DFT results

r²SCAN+rVV10 run on shorted metal-ferroelectric-metal structure of Pca2_1 Hf0.5Zr0.5O2(001) with W(110) as top and bottom electrodes, 8 cation planes thick, ordered alloy, bcc W strained to fit the film, abrupt single-domain model, polarization counted from cubic fluorite, with 1 O added for each outermost cation at its top interface, polarized away from the top interface, at the interface that the polarization points away from (remark: not checked against measurements) finished: areal density of O(film)–W(electrode) contacts = 34.1 per nm², length of the shortest contact between oxygen in the film and tungsten in the electrode = 1.94 Å, mean contact distance between the film's oxygen and the electrode's tungsten atoms = 2.11 Å, areal density of Hf(film)–W(electrode) contacts = 12.6 per nm², length of the shortest contact between hafnium in the film and tungsten in the electrode = 3.13 Å, mean contact distance between the film's hafnium and the electrode's tungsten atoms = 3.62 Å